Simulation summary

Task: estimate the DFT-LDA result for Mg4ScAlO7 (#194).
Answer: electron effective mass m* 0.42 mₑ

Q: What does rev-vdW-DF2 give for Bi4Te3S3 (Cm)?
A: The electron effective mass m* is 0.23 mₑ.

Q: What does HSE06 hybrid DFT give for tetragonal strontium hafnium oxide (pressurized to 3 GPa)?
A: The electron effective mass m* is 0.58 mₑ.

Task: estimate the DFT-LDA result for W3S2Se4 (P3m1) (+1.5% uniaxial strain along [11-20]).
Answer: electron effective mass m* 0.40 mₑ

Q: What does HSE06 hybrid DFT give for CaPbMo2O8 (I-4)?
A: The electron effective mass m* is 1.88 mₑ.

Task: estimate the vdW-DF-cx result for KHgN3O6 (#146).
Answer: electron effective mass m* 1.01 mₑ

Task: estimate the HSE06 hybrid DFT result for C24H56BiI9N4 (#2) (remark: doubtful: the cell may not be fully relaxed).
Answer: electron effective mass m* 5.64 mₑ

Task: estimate the r2SCAN meta-GGA result for C27H20OS2 (#2).
Answer: electron effective mass m* 5.08 mₑ

Q: What does PBEsol+D3(BJ) give for copper(I) dicyanamide (#63)?
A: The electron effective mass m* is 0.45 mₑ.

Q: What does HSE06 hybrid DFT give for SrMg5Te6 (#12)?
A: The electron effective mass m* is 0.28 mₑ.

Task: estimate the DFT (PBEsol) result for TlC4O2F2 (P-1).
Answer: electron effective mass m* 1.40 mₑ

Q: What does DFT-LDA give for CdHfN2 (#156)?
A: The electron effective mass m* is 0.23 mₑ.

Task: estimate the r2SCAN+D3(BJ) result for C4H4I2ZnN2 (Imma) (at 6 GPa).
Answer: electron effective mass m* 0.89 mₑ

Q: What does DFT-LDA give for NaHgF3 (#161) (remark: doubtful: it relaxed to a cell whose proportions differ from the given one's by over 8%)?
A: The electron effective mass m* is 0.44 mₑ.

Task: estimate the r2SCAN+D3(BJ) result for Freon 12 (#43) (pressurized to 1 GPa).
Answer: electron effective mass m* 2.31 mₑ

Task: estimate the HSE06+D3(BJ) result for C16H30Si2 (P-1) (remark: doubtful).
Answer: electron effective mass m* 8.93 mₑ

Q: What does r2SCAN+D3(BJ) give for C12H10Cl2CdN2O4 (#2) (remark: doubtful)?
A: The electron effective mass m* is 5.84 mₑ.

Q: What does r2SCAN meta-GGA give for Ca2AlNbO6 (#12)?
A: The electron effective mass m* is 1.19 mₑ.

Task: estimate the rVV10 result for C10H14O4Pt (#2) (-0.5% isotropic strain within the (001) plane) (remark: doubtful).
Answer: electron effective mass m* 2.68 mₑ

Task: estimate the SG4 result for thallous nitrite (#152) (biaxially strained by +2.4% in the (0001) plane, cell otherwise fixed).
Answer: electron effective mass m* 1.14 mₑ

Q: What does r2SCAN meta-GGA give for tetragonal lead(II) titanate (#99) (remark: doubtful)?
A: The electron effective mass m* is 0.99 mₑ.

Q: What does r2SCAN-L give for C2H4S2 (#33) ([010], [100] shear strain component = +2.25%) (remark: doubtful: the cell may not be fully relaxed)?
A: The electron effective mass m* is 2.72 mₑ.

Task: estimate the r2SCAN meta-GGA result for YScO4 (Cm) (+0.5% biaxial strain in the (001) plane) (remark: doubtful).
Answer: electron effective mass m* 4.34 mₑ

Task: estimate the OFR2 result for CaFeAs2O6 (#146) (remark: doubtful).
Answer: electron effective mass m* 1.74 mₑ

Task: estimate the DFT-LDA result for K2NiF4-type dicalcium germanate (+1.5% isotropic strain within the (001) plane).
Answer: electron effective mass m* 0.46 mₑ

Task: estimate the r2SCAN meta-GGA result for AuIF6 (#71) (remark: doubtful).
Answer: electron effective mass m* 0.56 mₑ

Q: What does DFT (PBEsol) give for CdSbO2Cl (C2/m)?
A: The electron effective mass m* is 0.59 mₑ.

Q: What does r2SCAN meta-GGA give for KYHfTiO6 (F-43m) (on the lattice of KLaHfTiO6)?
A: The electron effective mass m* is 0.57 mₑ.

Task: estimate the MVS result for ordered MgTiIrIn0.5Al0.5 (#115) (+1% isotropic strain within the (001) plane) (remark: doubtful).
Answer: electron effective mass m* 0.94 mₑ

Q: What does HSE06 hybrid DFT give for CsNa2TaSe4 (I-42m)?
A: The electron effective mass m* is 0.92 mₑ.

Task: estimate the HSE06+D3 result for IBr3 (#2) (pressurized to 4 GPa) (remark: doubtful).
Answer: electron effective mass m* 0.26 mₑ

Q: What does HSE06+D3(BJ) give for C20H12F2N4O4 (#15) (+0.5% isotropic strain within the (100) plane)?
A: The electron effective mass m* is 8.52 mₑ.